Calculated properties

Compound & Symmetry & Functional & Effective mass of electrons [m_0] \\
\hline
NbYO4 & I41/amd & mBJ & 1.25 \\